Simulation summary

formula & case & functional & remark & result \\
\hline
a free-standing (100) film of 6 cation layers cut from cubic (fluorite, Fm-3m) CeO2 & with 1 HCl taken up on each face per 29 Å² cell & one-shot HSE06 on r2SCAN+rVV10 orbitals and geometries & not checked against measurements; sensitive to the arrangement of H; one-shot gaps come out too wide in this compound; the k-mesh can miss a band edge & χ (mean of both faces) 4.27 eV; calculated band gap E$_{g}$ (counting any surface states) 4.13 eV \\
vacant N site near the interface of Si$_{3}$N$_{4}$ on both polar faces of GaN & depth 2.2 Å in a-Si$_{3}$N$_{4}$ from interface 2 with the N face (000-1) of GaN, site with 3 Si neighbours & HISS & one site in one model; its rebonding leaves an atom further out short of a bond; not converged with the cell's size; the same calculation in HSE06 missed its lab check & effective U for charge state +1 2.34 eV \\